1. gas-phase dissociative ionization e⁻ + Mo(NtBu)2Me → Mo(NtBu)Me⁺ + NtBu + 2 e⁻: B2GP-PLYP-D3(BJ)//ωB97X-D3(BJ) (remark: not checked against measurements; spin-contaminated) thermochemical threshold at 0 K 11.62 eV